Relaxed structures from a DFT study of a free-standing (-111) film of 6 cation layers cut from monoclinic (P21/c) ZrO2; bare, doped with 2 Nd for Zr and 1 O vacancy per 44 Å² cell

They can include metastable forms, forms that only their symmetry keeps from distorting, and reference structures, such as a clean host or a free molecule. Many lattices were held, and may come from another functional. Learned potentials proposed many of the starting structures, and made any amorphous part.

A film (2 Nd, 47 O and 22 Zr atoms), relaxed in r2SCAN+rVV10:
71
Lattice="6.7597 0 0 3.2553 6.5656 0 0 0 32.1" pbc="T T F"
O 8.632 4.383 6.978
O 5.646 3.514 7.412
O 0.372 0.156 7.513
O 3.476 2.34 7.872
Zr 3.641 4.47 7.861
Zr 5.489 1.559 8.131
O 7.367 6.528 8.148
Zr 2.158 0.849 8.409
Zr 7.259 4.461 8.404
O 7.454 2.298 8.924
O 5.254 5.422 9.122
O 2.456 4.563 9.474
O 5.234 1.863 10.101
O 2.446 1.126 10.488
O 7.005 4.254 10.71
Zr 7.215 2.06 11.037
O 0.257 0.004 11.167
Zr 5.483 5.63 11.271
Zr 8.961 5.005 11.465
O 4.17 4.087 11.609
Zr 3.947 2.057 11.734
O 7.45 6.422 12.044
O 1.976 2.963 12.244
O 5.899 2.178 12.61
O 5.262 6.086 13.299
O 9.202 5.266 13.676
O 3.72 1.835 13.879
Zr 7.211 6.185 14.202
O 7.008 4.145 14.321
Zr 2.212 3.252 14.464
Zr 5.703 2.579 14.622
O 0.903 1.686 14.752
Zr 3.958 6.213 14.879
O 4.2 3.998 15.207
O 5.472 0.565 15.408
O 5.915 6.318 15.799
O 2.002 3.672 16.457
O 5.951 2.857 16.839
O 3.721 5.989 17.041
Zr 3.976 3.781 17.352
O 3.761 1.739 17.504
Zr 5.722 0.835 17.629
Zr 2.448 0.175 17.806
O 7.668 5.839 17.934
Zr 7.449 3.798 18.049
O 0.941 1.587 18.383
O 5.471 4.723 18.583
O 2.662 3.908 18.924
O 5.521 1.228 19.642
O 2.688 0.455 20.046
O 7.223 3.576 20.202
Zr 0.682 1.367 20.565
O 3.79 5.885 20.727
Zr 5.727 4.997 20.834
Zr 2.465 4.31 20.904
O 4.408 3.415 21.048
Zr 4.219 1.398 21.234
O 7.736 5.749 21.467
O 2.18 2.325 21.78
O 6.183 1.518 22.173
O 5.648 5.179 22.915
O 2.664 4.562 23.058
O 3.849 1.081 23.318
Zr 7.639 5.519 23.572
Zr 2.399 2.525 23.951
Nd 5.823 1.993 24.411
O 7.417 3.711 24.475
Nd 4.106 5.444 24.61
O 1.307 1.118 24.8
O 8.793 6.344 25.007
O 3.905 3.18 25.122

A film (2 Nd, 47 O and 22 Zr atoms), relaxed in r2SCAN+rVV10:
71
Lattice="6.7597 0 0 3.2553 6.5656 0 0 0 32" pbc="T T F"
O 8.567 4.42 6.982
O 5.568 3.586 7.423
O 0.3 0.253 7.514
Zr 3.563 4.567 7.879
O 3.995 0.055 8.007
O 3.406 2.469 8.039
Zr 5.409 1.64 8.143
Zr 2.081 0.926 8.422
Zr 7.182 4.562 8.398
O 7.38 2.385 8.955
O 5.184 5.512 9.131
O 9.096 4.814 9.456
O 5.182 1.803 10.127
O 2.371 1.159 10.514
O 6.933 4.326 10.708
Zr 7.137 2.116 11.057
O 0.207 0.082 11.346
Zr 5.411 5.677 11.301
O 4.058 4.127 11.46
Zr 8.884 5.06 11.479
Zr 3.878 2.115 11.742
O 7.378 6.464 12.114
O 1.904 3.027 12.246
O 5.797 2.409 12.593
O 5.233 5.879 13.365
O 9.12 5.229 13.719
O 3.664 1.851 13.866
Zr 7.139 6.177 14.255
O 7.544 1.655 14.502
Zr 2.149 3.229 14.491
Zr 5.635 2.564 14.642
O 6.976 4.172 14.668
Zr 3.894 6.221 14.9
O 4.135 3.978 15.291
O 5.415 0.562 15.423
O 2.55 0.071 15.797
O 2.026 3.191 16.515
O 5.826 2.64 16.864
O 3.676 5.95 17.013
Zr 3.916 3.658 17.414
O 7.55 5.778 17.571
Zr 5.707 0.688 17.707
Zr 2.378 0.109 17.842
Zr 7.368 3.753 17.965
O 3.844 1.684 18.28
O 5.458 4.68 18.34
O 0.833 1.559 18.492
O 2.492 4.2 18.759
O 5.732 0.152 19.845
O 7.249 3.803 20.1
O 2.47 0.007 20.185
O 4.154 3.709 20.457
Zr 2.36 4.715 20.723
Nd 0.713 1.391 20.873
Nd 4.108 1.441 20.982
Zr 5.7 4.72 21.148
O 5.882 2.678 21.945
O 7.668 5.611 22.037
O 3.738 5.768 22
O 2.291 2.761 22.074
O 5.649 4.764 23.277
O 4.202 1.313 23.457
O 7.259 1.302 23.642
Zr 5.737 2.764 23.897
Zr 2.342 2.315 24.062
Zr 3.998 5.841 24.083
Zr 7.335 5.822 24.066
O 3.865 3.626 24.641
O 7.548 3.669 24.598
O 2.413 0.227 24.923
O 9.033 6.01 25.018

A film (2 Nd, 47 O and 22 Zr atoms), relaxed in r2SCAN+rVV10:
71
Lattice="6.7597 0 0 3.2553 6.5656 0 0 0 32.1" pbc="T T F"
O 8.545 4.383 6.988
O 5.551 3.535 7.426
O 0.279 0.194 7.526
Zr 3.547 4.508 7.879
O 3.385 2.399 7.988
O 7.247 6.562 8.068
Zr 5.392 1.586 8.15
Zr 2.063 0.875 8.431
Zr 7.164 4.499 8.409
O 7.361 2.331 8.955
O 5.164 5.454 9.138
O 2.335 4.695 9.471
O 5.154 1.807 10.13
O 2.354 1.127 10.517
O 6.914 4.276 10.723
Zr 7.118 2.075 11.063
O 0.179 0.032 11.284
Zr 5.393 5.64 11.301
O 4.054 4.089 11.529
Zr 8.869 5.017 11.481
Zr 3.863 2.071 11.756
O 7.363 6.427 12.094
O 1.886 2.98 12.261
O 5.79 2.297 12.62
O 5.197 5.935 13.35
O 9.106 5.23 13.714
O 3.642 1.814 13.89
Zr 7.124 6.16 14.24
Zr 2.126 3.215 14.481
O 6.944 4.14 14.543
O 7.539 1.632 14.608
Zr 5.618 2.539 14.671
Zr 3.871 6.185 14.914
O 4.109 3.962 15.264
O 5.383 0.531 15.475
O 5.811 6.492 15.808
O 1.971 3.307 16.505
O 5.837 2.724 16.89
O 3.649 5.921 17.052
Zr 3.87 3.676 17.415
Zr 5.67 0.71 17.744
Zr 2.352 0.127 17.837
O 7.537 5.735 17.806
O 3.796 1.663 18.009
Zr 7.393 3.69 18.06
O 0.797 1.535 18.47
O 5.378 4.678 18.584
O 2.541 3.955 18.879
O 5.766 0.355 19.918
O 2.365 0.279 20.009
O 7.065 3.466 20.176
Zr 7.431 1.369 20.759
Zr 5.623 4.89 20.757
O 4.29 3.56 21.074
Nd 9.047 4.669 21.05
Nd 4.063 1.332 21.3
O 2.052 2.376 21.951
O 4.207 6.081 22.014
O 7.035 5.524 22.082
O 6.118 1.805 22.323
O 2.405 4.657 23.38
O 3.869 1.16 23.63
Zr 2.381 2.663 23.975
Zr 7.402 5.632 24.173
Zr 3.999 5.754 24.174
Zr 5.813 2.056 24.288
O 1.045 1.195 24.416
O 7.235 3.563 24.551
O 4.23 3.46 24.666
O 5.733 0.036 25.074
O 5.719 5.691 25.112

A film (2 Nd, 47 O and 22 Zr atoms), relaxed in r2SCAN+rVV10:
71
Lattice="6.7597 0 0 3.2553 6.5656 0 0 0 32.1" pbc="T T F"
O 8.589 4.42 6.985
O 5.597 3.573 7.424
O 0.326 0.231 7.524
Zr 3.591 4.547 7.873
O 3.431 2.437 7.986
O 4.038 0.034 8.065
Zr 5.438 1.625 8.147
Zr 2.11 0.912 8.429
Zr 7.209 4.538 8.409
O 7.406 2.367 8.952
O 5.21 5.49 9.135
O 2.38 4.734 9.467
O 5.2 1.838 10.127
O 2.398 1.16 10.514
O 6.959 4.308 10.719
Zr 7.162 2.106 11.059
O 0.224 0.064 11.283
Zr 5.437 5.671 11.296
O 4.098 4.12 11.523
Zr 8.913 5.05 11.477
Zr 3.906 2.102 11.754
O 7.406 6.458 12.091
O 1.929 3.012 12.258
O 5.833 2.33 12.617
O 5.24 5.962 13.347
O 9.148 5.259 13.712
O 3.684 1.843 13.886
Zr 7.166 6.187 14.237
Zr 2.168 3.243 14.48
O 6.986 4.168 14.543
O 7.581 1.66 14.603
Zr 5.659 2.569 14.667
Zr 3.913 6.214 14.91
O 4.15 3.989 15.261
O 5.424 0.56 15.472
O 5.851 6.52 15.805
O 2.012 3.331 16.504
O 5.877 2.749 16.889
O 3.69 5.945 17.048
Zr 3.91 3.698 17.414
Zr 5.708 0.733 17.741
Zr 2.392 0.149 17.835
O 7.576 5.757 17.802
O 3.836 1.686 18.011
Zr 7.433 3.712 18.061
O 0.835 1.558 18.469
O 5.417 4.7 18.584
O 2.582 3.979 18.879
O 5.804 0.375 19.917
O 2.401 0.3 20.009
O 7.104 3.487 20.177
Zr 0.708 1.39 20.759
Zr 5.662 4.912 20.76
O 4.331 3.58 21.081
Nd 2.327 4.689 21.053
Nd 4.101 1.351 21.299
O 2.09 2.396 21.952
O 4.247 6.102 22.018
O 7.076 5.543 22.083
O 6.156 1.822 22.323
O 2.446 4.675 23.384
O 3.906 1.178 23.629
Zr 2.42 2.679 23.976
Zr 7.442 5.648 24.175
Zr 4.039 5.774 24.18
Zr 5.849 2.074 24.288
O 1.083 1.214 24.421
O 7.271 3.58 24.545
O 4.268 3.474 24.675
O 5.771 0.056 25.076
O 5.759 5.708 25.115

A film (2 Nd, 47 O and 22 Zr atoms), relaxed in r2SCAN+rVV10:
71
Lattice="6.7597 0 0 3.2553 6.5656 0 0 0 32.2" pbc="T T F"
O 8.608 4.452 7.017
O 5.617 3.599 7.455
O 0.343 0.256 7.555
Zr 3.612 4.569 7.906
O 3.449 2.457 7.996
O 4.061 0.059 8.111
Zr 5.458 1.649 8.177
Zr 7.23 4.562 8.439
Zr 2.128 0.938 8.457
O 7.426 2.393 8.981
O 5.227 5.516 9.165
O 2.403 4.741 9.502
O 5.216 1.881 10.155
O 2.417 1.193 10.543
O 6.977 4.339 10.751
Zr 7.183 2.139 11.088
O 0.24 0.094 11.298
Zr 5.455 5.704 11.328
Zr 8.931 5.082 11.509
O 4.119 4.154 11.57
Zr 3.924 2.133 11.782
O 7.424 6.49 12.118
O 1.948 3.043 12.289
O 5.856 2.347 12.649
O 5.256 6.017 13.373
O 9.166 5.299 13.74
O 3.701 1.876 13.915
Zr 7.182 6.225 14.268
Zr 2.191 3.28 14.504
O 7.005 4.203 14.549
O 0.848 1.703 14.654
Zr 5.683 2.606 14.692
Zr 3.926 6.252 14.943
O 4.178 4.024 15.273
O 5.445 0.607 15.497
O 5.856 6.53 15.834
O 2.041 3.415 16.528
O 5.908 2.823 16.94
O 3.696 5.956 17.073
Zr 3.957 3.749 17.424
O 7.592 5.76 17.741
Zr 5.686 0.764 17.769
Zr 2.418 0.173 17.855
O 3.814 1.712 17.866
Zr 7.498 3.761 18.079
O 0.85 1.542 18.433
O 5.424 4.756 18.685
O 2.656 4.026 18.922
O 5.517 0.458 19.949
O 2.694 0.327 20.105
O 7.274 3.648 20.223
Nd 0.721 1.397 20.794
Zr 5.783 4.887 20.799
O 4.587 3.251 20.992
Nd 2.496 4.614 21.126
Zr 4.142 1.278 21.449
O 2.374 2.393 22.031
O 7.279 5.641 22.029
O 4.441 5.799 22.205
O 5.949 1.393 22.506
O 2.457 4.605 23.518
O 3.781 1.066 23.634
Zr 2.376 2.591 24.06
Zr 7.415 5.576 24.145
O 7.115 3.48 24.213
Zr 4.029 5.713 24.313
Zr 5.736 1.952 24.406
O 1.028 1.155 24.639
O 4.171 3.287 24.88
O 5.765 5.555 25.183
O 8.924 6.529 25.179

A film (2 Nd, 47 O and 22 Zr atoms), relaxed in r2SCAN+rVV10:
71
Lattice="6.7597 0 0 3.2553 6.5656 0 0 0 32.4" pbc="T T F"
O 8.637 4.373 6.988
O 5.651 3.503 7.425
O 0.38 0.139 7.521
O 3.482 2.321 7.866
Zr 3.647 4.455 7.871
Zr 5.494 1.544 8.14
O 7.377 6.513 8.168
Zr 2.164 0.837 8.416
Zr 7.266 4.444 8.416
O 7.459 2.283 8.928
O 5.262 5.41 9.133
O 2.467 4.529 9.488
O 5.239 1.864 10.107
O 2.45 1.123 10.496
O 7.013 4.237 10.721
Zr 7.224 2.05 11.045
O 3.516 6.554 11.153
Zr 5.487 5.619 11.273
Zr 8.968 4.995 11.479
O 4.182 4.077 11.636
Zr 3.952 2.045 11.741
O 7.451 6.41 12.04
O 1.983 2.952 12.273
O 5.912 2.141 12.617
O 5.258 6.107 13.299
O 9.203 5.268 13.679
O 3.72 1.827 13.882
Zr 7.213 6.18 14.201
O 7.024 4.128 14.306
Zr 2.222 3.25 14.486
Zr 5.687 2.588 14.618
O 0.93 1.694 14.845
Zr 3.967 6.19 14.893
O 4.176 3.998 15.199
O 5.474 0.563 15.401
O 5.939 6.23 15.798
O 2.03 3.825 16.533
O 5.903 2.879 16.757
O 3.703 6.016 17.066
O 3.708 1.739 17.369
Zr 3.966 3.766 17.454
Zr 5.706 0.869 17.591
Zr 2.4 0.225 17.788
Zr 7.342 3.827 17.928
O 7.735 5.928 18.194
O 0.958 1.706 18.252
O 5.533 4.761 18.347
O 5.531 1.841 19.409
O 3.276 3.84 19.434
O 2.249 0.335 19.93
O 7.351 3.681 19.974
Zr 7.36 1.555 20.465
Nd 5.366 4.658 20.775
O 9.848 6.3 20.866
Nd 4.07 1.176 21.052
Zr 8.878 4.534 21.091
O 2.131 2.449 21.719
O 7.31 5.583 21.726
O 5.915 2.384 22.047
O 5.206 5.336 22.947
O 2.545 4.571 23.109
O 3.827 1.182 23.392
Zr 2.34 2.618 23.847
O 0.913 1.127 24.019
Zr 7.111 5.607 24.017
Zr 5.736 2.019 24.072
O 7.216 3.56 24.413
Zr 4.008 5.594 24.467
O 5.583 0.002 24.834
O 4.088 3.332 24.807
O 5.756 5.845 25.412

A film (2 Nd, 47 O and 22 Zr atoms), relaxed in r2SCAN+rVV10:
71
Lattice="6.7597 0 0 3.2553 6.5656 0 0 0 32" pbc="T T F"
O 8.575 4.369 7.016
O 5.582 3.52 7.457
O 0.312 0.177 7.551
Zr 3.577 4.493 7.906
O 3.415 2.382 8.01
O 7.279 6.546 8.099
Zr 5.423 1.57 8.176
Zr 7.196 4.485 8.438
Zr 2.094 0.858 8.457
O 7.393 2.313 8.981
O 5.194 5.437 9.167
O 2.366 4.678 9.499
O 5.185 1.786 10.155
O 2.385 1.107 10.543
O 6.945 4.257 10.749
Zr 7.151 2.055 11.088
O 0.211 0.012 11.315
Zr 5.423 5.619 11.326
Zr 8.899 4.997 11.511
O 4.085 4.069 11.556
Zr 3.891 2.05 11.782
O 7.391 6.406 12.125
O 1.915 2.96 12.287
O 5.82 2.278 12.643
O 5.229 5.91 13.381
O 9.137 5.205 13.743
O 3.672 1.793 13.916
Zr 7.154 6.137 14.272
Zr 2.157 3.193 14.52
O 0.809 1.611 14.634
O 6.97 4.12 14.575
Zr 5.646 2.52 14.688
Zr 3.91 6.162 14.94
O 4.142 3.937 15.295
O 5.418 0.505 15.491
O 5.841 6.491 15.848
O 1.997 3.302 16.538
O 5.844 2.678 16.908
O 3.685 5.881 17.086
Zr 3.898 3.645 17.457
Zr 5.722 0.684 17.736
O 7.568 5.711 17.798
Zr 2.374 0.045 17.898
Zr 7.388 3.684 18.097
O 3.86 1.632 18.21
O 0.858 1.552 18.478
O 5.397 4.618 18.587
O 2.556 3.875 18.934
O 5.855 0.32 19.834
O 2.312 0.165 20.063
O 7.06 3.547 20.238
Zr 7.455 1.404 20.746
Nd 4.097 1.507 20.884
Nd 9.063 4.715 21.035
Zr 5.704 4.925 21.097
O 4.267 3.675 21.225
O 7.325 5.99 21.894
O 2.062 2.319 21.958
O 4.073 6.151 22.082
O 6.127 1.899 22.161
O 5.883 4.497 23.299
O 3.994 1.433 23.42
O 8.873 4.548 23.477
Zr 7.342 6.028 23.914
Zr 5.702 2.482 24.031
Zr 2.373 2.561 24.017
Zr 3.982 5.567 24.067
O 5.916 0.256 24.645
O 2.26 0.164 24.723
O 4.031 3.569 24.871
O 7.422 2.659 24.984

A film (2 Nd, 47 O and 22 Zr atoms), relaxed in r2SCAN+rVV10:
71
Lattice="6.7597 0 0 3.2553 6.5656 0 0 0 32.1" pbc="T T F"
O 8.58 4.429 6.991
O 5.585 3.586 7.429
O 0.315 0.249 7.529
Zr 3.58 4.563 7.883
O 3.42 2.459 8.016
O 4.021 0.051 8.051
Zr 5.426 1.639 8.155
Zr 2.098 0.927 8.433
Zr 7.199 4.555 8.41
O 7.396 2.384 8.96
O 5.2 5.507 9.139
O 9.122 4.773 9.47
O 5.192 1.836 10.136
O 2.386 1.17 10.521
O 6.948 4.324 10.723
Zr 7.152 2.12 11.066
O 0.216 0.081 11.311
Zr 5.427 5.684 11.302
O 4.082 4.132 11.507
Zr 8.902 5.064 11.484
Zr 3.894 2.117 11.758
O 7.396 6.471 12.101
O 1.919 3.027 12.263
O 5.819 2.364 12.618
O 5.238 5.943 13.355
O 9.138 5.259 13.721
O 3.673 1.854 13.885
Zr 7.155 6.193 14.244
Zr 2.159 3.246 14.491
O 7.569 1.667 14.578
O 6.982 4.177 14.576
Zr 5.65 2.579 14.666
Zr 3.903 6.226 14.908
O 4.143 3.99 15.279
O 5.413 0.577 15.463
O 5.836 6.545 15.805
O 2.003 3.303 16.518
O 5.898 2.738 16.894
O 3.68 5.961 17.019
Zr 3.92 3.716 17.419
Zr 5.681 0.743 17.72
O 7.565 5.769 17.738
Zr 2.39 0.132 17.834
O 3.8 1.702 17.941
Zr 7.443 3.74 18.042
O 0.815 1.472 18.501
O 5.444 4.707 18.553
O 2.574 4.179 18.834
O 5.621 0.524 19.953
O 2.52 0.411 20.13
O 7.252 3.357 20.139
Zr 0.673 1.351 20.707
O 4.145 3.19 20.758
Nd 5.673 4.771 20.994
Nd 2.316 4.471 21.08
Zr 4.108 1.321 21.259
O 7.448 5.89 21.993
O 2.075 2.161 22.088
O 3.925 5.98 22.108
O 6.083 1.957 22.185
O 4.021 1.329 23.419
O 5.84 4.419 23.498
O 8.867 4.404 23.597
Zr 7.348 5.886 23.974
Zr 2.351 2.388 24.15
Zr 5.705 2.392 24.136
Zr 3.959 5.446 24.106
O 2.226 0.154 24.714
O 5.905 0.164 24.701
O 4.007 3.4 24.969
O 7.4 2.567 25.109

A film (2 Nd, 47 O and 22 Zr atoms), relaxed in r2SCAN+rVV10:
71
Lattice="6.7597 0 0 3.2553 6.5656 0 0 0 32.4" pbc="T T F"
O 8.714 4.351 7.022
O 5.676 3.572 7.436
O 0.447 0.216 7.527
O 4.086 0.046 7.898
Zr 3.688 4.559 7.934
Zr 5.54 1.611 8.136
O 3.555 2.479 8.225
Zr 2.221 0.9 8.447
Zr 7.299 4.554 8.411
O 7.504 2.37 8.934
O 5.333 5.499 9.186
O 9.17 4.958 9.465
O 5.363 1.622 10.126
O 2.46 1.126 10.545
O 7.057 4.248 10.712
Zr 7.277 2.063 11.048
O 4.125 4.036 11.311
Zr 5.51 5.593 11.371
O 0.381 0.011 11.541
Zr 8.974 5.04 11.493
Zr 4.061 2.057 11.708
O 7.406 6.423 12.073
O 2.002 3.013 12.316
O 5.966 2.358 12.533
O 5.319 5.272 13.524
O 9.179 5.148 13.75
O 3.868 1.946 13.848
Zr 2.343 3.134 14.431
Nd 7.244 6.286 14.446
O 1.219 1.451 14.597
Nd 5.851 2.891 14.757
Zr 3.925 6.09 15.004
O 5.706 0.687 15.611
O 3.87 3.944 15.572
O 7.877 3.901 15.981
O 5.704 5.916 16.095
O 5.729 2.88 17.181
O 3.545 5.945 17.288
O 3.513 1.752 17.387
Zr 3.92 3.834 17.619
Zr 5.6 0.847 17.727
Zr 2.286 0.234 17.931
Zr 7.285 3.898 18.064
O 7.534 5.916 18.135
O 7.55 1.65 18.456
O 5.373 4.779 18.762
O 2.441 3.849 18.972
O 5.336 1.373 19.746
O 2.512 0.531 20.123
O 7.077 3.641 20.322
Zr 7.291 1.455 20.605
O 3.556 5.964 20.675
Zr 5.563 5.051 20.906
Zr 2.254 4.43 21.07
O 4.218 3.502 21.177
Zr 4.038 1.437 21.317
O 7.5 5.814 21.653
O 2.046 2.364 21.864
O 6.019 1.626 22.257
O 5.273 5.519 22.882
O 2.483 4.642 23.204
O 3.797 1.204 23.44
Zr 2.324 2.652 23.934
Zr 7.238 5.608 23.951
Zr 5.76 1.938 24.225
O 7.129 3.541 24.197
O 1.007 1.165 24.491
Zr 4.095 5.592 24.496
O 4.107 3.355 24.832
O 8.857 6.54 24.941
O 5.865 5.682 25.378

A film (2 Nd, 47 O and 22 Zr atoms), relaxed in r2SCAN+rVV10:
71
Lattice="6.7597 0 0 3.2553 6.5656 0 0 0 32.4" pbc="T T F"
O 8.672 4.245 7.007
O 5.646 3.458 7.439
O 0.408 0.113 7.522
Zr 3.655 4.446 7.913
O 7.306 6.496 7.911
Zr 5.496 1.499 8.147
O 3.509 2.363 8.187
Zr 2.178 0.791 8.442
Zr 7.27 4.44 8.403
O 7.463 2.257 8.956
O 5.29 5.388 9.174
O 2.4 4.82 9.454
O 5.297 1.52 10.129
O 2.437 1.012 10.543
O 7.034 4.176 10.71
Zr 7.218 1.968 11.061
Zr 5.496 5.506 11.349
O 4.106 3.956 11.375
Zr 8.957 4.932 11.494
O 3.612 6.497 11.541
Zr 3.971 1.951 11.741
O 7.406 6.322 12.151
O 1.969 2.919 12.324
O 5.864 2.27 12.501
O 5.416 5.335 13.491
O 9.158 5.114 13.667
O 3.69 1.688 13.874
Zr 7.282 6.098 14.341
Zr 2.276 3.101 14.519
O 0.965 1.563 14.576
Nd 5.692 2.726 14.707
Zr 3.945 6.143 14.853
O 7.468 4.176 15.389
O 5.508 0.442 15.48
O 3.881 4.077 15.477
O 5.844 6.343 15.804
O 2.635 2.383 16.987
O 5.492 2.649 17.138
O 3.733 6.059 17.051
Zr 3.927 3.961 17.573
Zr 2.314 0.411 17.776
Zr 5.766 0.76 17.777
Nd 7.38 3.864 17.931
O 7.443 6.222 17.925
O 0.782 1.552 18.587
O 5.373 4.913 18.674
O 2.596 4.369 18.988
O 5.383 1.29 19.752
O 2.602 0.61 20.079
O 7.169 3.672 20.35
Zr 7.357 1.487 20.686
Zr 5.643 5.104 20.863
O 3.679 6.044 20.909
O 4.275 3.524 21.036
Zr 2.331 4.477 21.101
Zr 4.096 1.473 21.335
O 7.573 5.861 21.659
O 2.133 2.408 21.893
O 6.044 1.759 22.278
O 5.404 5.36 22.903
O 2.545 4.639 23.237
O 3.858 1.199 23.462
Zr 2.395 2.655 23.976
Zr 7.309 5.593 23.979
Zr 5.825 1.94 24.258
O 1.072 1.119 24.363
O 7.239 3.531 24.365
Zr 4.176 5.581 24.488
O 4.176 3.347 24.871
O 8.932 6.551 24.963
O 5.926 5.724 25.393

A film (2 Nd, 47 O and 22 Zr atoms), relaxed in r2SCAN+rVV10:
71
Lattice="6.7597 0 0 3.2553 6.5656 0 0 0 32.4" pbc="T T F"
O 8.7 4.286 7.024
O 5.652 3.518 7.419
O 0.423 0.177 7.5
O 4.05 0.007 7.844
Zr 3.673 4.505 7.938
Zr 5.525 1.557 8.119
O 3.537 2.446 8.288
Zr 2.192 0.852 8.417
Zr 7.277 4.508 8.397
O 7.483 2.331 8.933
O 5.313 5.448 9.152
O 9.15 4.974 9.463
O 5.357 1.522 10.099
O 2.395 1.025 10.512
O 7.044 4.219 10.696
Zr 7.241 2.014 11.063
O 4.111 4.047 11.315
Zr 5.533 5.558 11.356
Zr 8.941 4.989 11.494
Zr 3.987 2.034 11.638
O 3.66 6.532 11.823
O 7.429 6.469 12.051
O 2.018 2.966 12.211
O 5.867 2.31 12.463
O 5.68 5.163 13.44
O 3.725 1.831 13.784
O 8.728 5.036 13.769
Zr 7.227 6.404 14.302
Zr 2.326 3.171 14.549
O 1 1.794 14.663
Nd 5.77 2.917 14.665
Nd 3.883 6.173 14.766
O 5.387 0.667 15.502
O 3.962 3.953 15.471
O 5.986 6.211 15.86
O 8.393 3.799 16.409
O 5.785 2.936 17.08
O 3.639 6.053 17.182
O 3.571 1.808 17.503
Zr 3.836 3.867 17.557
Zr 5.607 0.899 17.699
Zr 2.327 0.246 17.889
O 7.547 5.938 18.113
Zr 7.314 3.888 18.156
O 7.578 1.666 18.469
O 5.345 4.803 18.712
O 2.497 3.928 19.053
O 5.375 1.359 19.723
O 2.543 0.541 20.091
O 7.085 3.649 20.337
Zr 7.327 1.449 20.603
O 3.592 5.978 20.722
Zr 5.573 5.067 20.897
Zr 2.283 4.442 21.097
O 4.258 3.507 21.197
Zr 4.069 1.445 21.303
O 7.524 5.825 21.647
O 2.075 2.368 21.86
O 6.043 1.626 22.246
O 5.305 5.531 22.879
O 2.513 4.65 23.224
O 3.824 1.21 23.429
Zr 2.355 2.651 23.935
Zr 7.268 5.617 23.948
Zr 5.785 1.948 24.214
O 7.156 3.546 24.178
O 1.037 1.172 24.493
Zr 4.127 5.602 24.495
O 4.141 3.354 24.83
O 8.884 6.555 24.938
O 5.897 5.685 25.376
